Relaxed structures from a DFT study of these cases:
- a Ge dangling bond (backed by three Ge) with added H near the interface of GeO2 on Ge(001)
- a Ge dangling bond (backed by three Ge) near the interface of GeO2 on Ge(001)

They can include metastable forms and reference structures, such as a clean host or a free molecule. Learned potentials proposed many of the starting structures, and made any amorphous part.

A periodic cell (Ge124H6O63), relaxed in r2SCAN:
193
Lattice="11.3532 0 0 0 11.3532 0 0.4811 -0.3806 28.5721" pbc="T T T"
O 5.005 4.858 0.114
H 4.343 9.349 0.063
O 5.812 0.621 0.498
O 3.154 2.853 0.823
O 8.577 8.246 0.789
H 11.149 5.465 1.04
Ge 7.216 1.383 1.293
Ge 2.05 7.45 1.295
Ge 9.766 9.487 1.311
Ge 1.978 1.664 1.447
Ge 4.28 4.048 1.515
Ge 10.185 4.389 1.537
Ge 3.868 9.199 1.49
Ge 7.451 7.13 1.66
Ge 8.595 11.202 2.646
Ge 0.196 8.408 2.655
Ge 3.05 11.198 2.725
Ge 0.176 2.767 2.754
Ge 5.912 2.796 2.82
Ge 2.946 5.649 2.761
Ge 5.732 8.374 2.862
Ge 8.735 5.614 3.033
Ge 10.056 1.283 4.089
Ge 4.486 1.279 4.17
Ge 1.542 4.215 4.201
Ge 1.51 9.895 4.155
Ge 7.181 9.88 4.179
Ge 7.242 4.184 4.313
Ge 4.389 6.931 4.287
Ge 10.209 7.067 4.273
Ge 3.01 2.745 5.545
Ge 8.685 2.707 5.603
Ge 2.945 8.441 5.59
Ge 8.667 8.477 5.58
Ge 0.095 11.272 5.595
Ge 0.186 5.601 5.696
Ge 5.801 5.562 5.718
Ge 5.844 11.275 5.671
Ge 1.549 1.352 6.975
Ge 10.067 4.163 7.033
Ge 7.252 7.048 7.02
Ge 4.38 9.846 7.025
Ge 7.27 1.331 7.077
Ge 4.379 4.126 7.08
Ge 1.588 7.027 7.088
Ge 10.051 9.867 7.06
Ge 2.954 -0.072 8.41
Ge 11.49 2.749 8.431
Ge 8.643 5.608 8.43
Ge 5.816 8.441 8.448
Ge 8.659 -0.083 8.515
Ge 5.826 2.735 8.482
Ge 2.987 5.585 8.498
Ge 11.476 8.43 8.471
Ge 4.366 1.319 9.863
Ge 10.1 1.345 9.903
Ge 1.519 4.162 9.876
Ge 7.234 4.206 9.864
Ge 4.423 7.02 9.894
Ge 10.042 7.006 9.89
Ge 7.211 9.846 9.911
Ge 1.563 9.862 9.857
Ge 5.758 -0.092 11.299
Ge 11.52 -0.1 11.305
Ge 2.93 2.73 11.276
Ge 8.674 2.814 11.27
Ge 5.811 5.584 11.316
Ge 11.457 5.579 11.298
Ge 8.626 8.418 11.336
Ge 2.991 8.463 11.283
Ge 7.161 1.435 12.6
Ge 1.538 7.037 12.65
Ge 4.295 4.193 12.675
Ge 10.08 9.864 12.721
Ge 1.588 1.28 12.762
Ge 10.081 4.17 12.777
Ge 7.217 6.975 12.772
Ge 4.363 9.866 12.786
Ge 8.599 0.044 13.958
Ge 5.692 2.763 14.048
Ge 11.546 2.718 14.15
Ge 2.9 5.63 14.103
Ge 11.537 8.415 14.14
Ge 8.674 5.597 14.213
Ge 5.767 8.406 14.167
Ge 2.981 -0.088 14.307
Ge 7.304 9.901 15.344
Ge 7.059 4.21 15.448
Ge 10.132 1.21 15.471
Ge 1.589 4.157 15.567
Ge 10.159 6.996 15.605
Ge 4.237 7.052 15.605
Ge 4.505 1.312 15.682
Ge 1.569 9.756 15.727
O 7.51 2.793 16.438
Ge 9.147 8.969 16.606
Ge 10.933 10.713 16.758
Ge 6.009 -0.199 16.934
O 9.762 4.222 16.869
Ge 11.23 5.242 16.937
Ge 5.591 5.514 16.884
Ge 3.316 3.073 16.967
Ge 9.099 2.604 17.203
Ge 2.922 8.361 17.265
O 4.453 4.314 17.553
H 6.867 0.594 17.929
O 6.414 6.437 18.171
O 8.39 8.9 18.223
O 10.788 0.145 18.383
O 2.505 2.502 18.444
H 11.614 5.377 18.396
Ge 4.688 9.673 18.376
O 2.02 7.338 18.494
O 3.933 11.039 19.224
O 10.644 7.479 19.316
O 6.964 3.833 19.444
Ge 8.49 2.898 19.585
O 1.129 9.673 19.619
Ge 9.2 8.424 19.695
O 5.464 8.686 19.651
Ge 6.379 7.196 19.755
Ge 0.943 7.937 19.756
Ge 11.138 10.757 19.927
Ge 2.747 2.939 20.123
O 9.886 3.874 20.071
O 4.064 4.059 20.26
O 7.966 7.493 20.473
Ge 5.739 4.299 20.631
O 9.777 9.836 20.565
O 1.343 3.795 20.688
Ge 4.074 0.174 20.883
O 8.228 1.737 20.894
O 5.782 6.024 20.923
O 11.651 0.676 20.968
O 3.012 1.528 21.111
O 5.749 0.578 21.2
Ge 11.08 3.844 21.341
O 1.248 7.522 21.427
Ge 6.804 1.764 21.927
O 3.58 10.177 21.859
O 6.14 3.381 22.066
O 10.894 5.371 22.127
O 5.729 8.327 22.545
O 10.726 2.673 22.582
Ge 11.34 1.044 22.651
Ge 0.443 6.699 22.765
Ge 4.495 9.448 23.144
O 10.188 -0.105 23.223
O 7.232 1.362 23.558
O 3.475 2.883 23.639
O 10.468 7.547 23.585
O 1.392 0.973 23.688
O 7.745 6.369 23.715
Ge 6.155 7.119 23.769
O 1.733 6.259 23.869
H 3.952 3.622 24.036
O 4.701 6.101 23.977
O 3.29 8.614 24.094
O 5.137 10.8 24.052
Ge 6.688 0.035 24.55
Ge 3.219 6.926 24.543
Ge 2.164 2.254 24.596
Ge 9.277 6.714 24.602
O 8.027 10.26 24.607
O 1.011 3.536 24.865
Ge 9.619 11.005 24.866
O 10.099 5.255 25.115
O 6.074 8.219 25.148
O 10.563 9.724 25.553
H 9.583 0.921 25.694
O 2.825 1.544 26.048
Ge 11.285 4.307 25.983
O 8.773 7.617 26.029
O 6.512 0.67 26.177
O 3.116 6.707 26.276
Ge 7.131 8.02 26.513
O 1.757 10.169 26.494
O 10.407 3.018 26.796
Ge 11.582 9.431 26.911
O 0.489 7.712 26.961
Ge 2.703 0.151 27.075
O 0.919 5.083 27.214
O 6.411 6.63 27.283
Ge 1.783 6.613 27.439
O 4.266 10.784 27.378
O 6.949 9.473 27.47
Ge 6.002 10.97 27.471
O 8.121 4.36 27.651
Ge 9.377 3.253 28.209
Ge 6.958 5.429 28.44
O 10.828 9.928 28.417
O 1.828 0.617 28.517
O 8.647 1.672 28.525
